First-principles data

Task: estimate the r²SCAN on r²SCAN+rVV10 geometries result for an N atom (bonded to 2 C and Hf; one of 2 alike) of intact adsorbed Hf(NEtMe)4 on bare monoclinic ZrO2(-111) (coverage 0.75 per nm²).
Answer: Bader atomic charge q(N) in the electronic ground state -1.27 e, final-state Bader charge of N, including the core-hole charge -1.20 e, increase in the adsorbate's Bader electron population with the core hole (an overestimate of the charge transfer) 0.18 and difference between the highest and lowest initial-state N 1s shifts of like atoms 0.32 eV